Ca3Au2Bi2 (space group Cmmm), (111) surface, ending in Au over Ca by r2SCAN+rVV10 → scalar surface stress ½ Tr f (positive if tensile) 0.9 N/m
LaZnSbO (space group P4/nmm, #129), O_Sb defect by HSE (remark: further charges may be stable) → transition level ε(−/+) measured from the VBM 0.16 eV, transition level ε(−/+) measured down from the CBM 0.42 eV
hexagonal gallium nitride, (In_Ga + V_Ga) complex by HSE (remark: In_Ga–v_Ga can rearrange into a lower defect; another spin is within 0.1 eV) → spin magnetic moment in the 0 charge state 3 Bohr magnetons
La4Ni3O10 (space group I4/mmm) by r²SCAN → formation energy from the elements -2.68 eV/atom